According to r²SCAN with spin–orbit coupling, vacancy-ordered double perovskite K2TiCl6 (Fm-3m) has a valence split off energy of 0.068 eV, a valence spin splitting of 0.00 meV, a valence spin splitting coefficient α of 0.00 eV Å, a conduction spin splitting of 0.00 meV and a conduction spin splitting coefficient α of 0.00 eV Å.
According to r2SCAN, La3Pd7Sb4 (C2/m, no. 12) has a mean Bader basin volume (La) of 21.5 Å³, a mean Bader basin volume (Pd) of 20.0 Å³ and a mean Bader basin volume (Sb) of 24.0 Å³.
According to r2SCAN, SrIrSn2Ge (I4mm) has a states at the Fermi level of 0.38 per eV per atom.
At the r2SCAN level, CuAg2Ga8 (Immm, no. 71) shows a reflectance (450 nm) of 81 %, a reflectance (550 nm) of 80 %, a reflectance (633 nm) of 80 % and a reflectance (650 nm) of 81 %.
At the r²SCAN+rVV10 level, La2Ni2I (P-6m2, no. 187) shows an interband ε2 (3 eV) of 11 and an interband ε2 (5 eV) of 6.3.
At the r2SCAN level, Nb5Ni (Cmmm, no. 65) shows a field gradient Vzz (Ni) of -2.17 ×10²¹ V/m², a field gradient's asymmetry (Ni) of 0.18, a quadrupole coupling size (Ni) of 8.52 MHz and a highest NQR line (Ni) of 4.28 MHz.
According to r²SCAN shifted to the HSE06 gap, ScGaF6 (Fm-3m) has a refractive index at long wavelengths of 1.41, an electronic permittivity of 1.99, a refractive index at 589 nm of 1.42, a Abbe number of 86, an onset of direct absorption at 1 per μm of 9.29 eV and a calculated onset above band gap of 0.01 eV.
According to r²SCAN+U shifted to the HSE06 gap, ZnNiF4 (C2/c, no. 15) has a refractive index at long wavelengths of 1.56, an electronic permittivity of 2.42, a refractive index at 589 nm of 1.57, a birefringence at long wavelengths of 0.012, a birefringence at 589 nm of 0.013 and a Abbe number of 68.
At the r2SCAN level, ScTiPd6 (P4/mmm) shows a bulk modulus of 177 GPa.
According to r2SCAN, Co4Ge5 (P-4c2, no. 116) has a nearest neighbours (Co–Ge) of 2.28 Å.
According to r2SCAN, Li4CrPo3O12 (P2, no. 3) has a sizes of spin moments (with spin-orbit coupling, Cr) of 1.56 μB.
At the r2SCAN level, Ca2Ir4AlSi3 (P-4m2, no. 115) shows an interband ε2 (3 eV) of 13 and an interband ε2 (5 eV) of 5.8.
At the r²SCAN+U level, KMnPO4·H2O (Pmn21, no. 31) shows a mean electron effective mass of 0.48 electron masses.
According to r2SCAN, PmSmTb2N4 (P2/m, no. 10) (remark: 4f levels left out) has a calculated band gap of 0.22 eV.
According to r2SCAN, Pb2(CO3)F2 (Pbcn, no. 60) has an electron mass (along a) of 0.71 m_e, an electron mass (along b) of 0.87 m_e and an electron mass (along c) of 1.7 m_e.
At the r2SCAN level, NbAu3 (P4/mmm, no. 123) shows a mean Bader charge (Nb) of 1.14 e and a mean Bader charge (Au) of -0.38 e.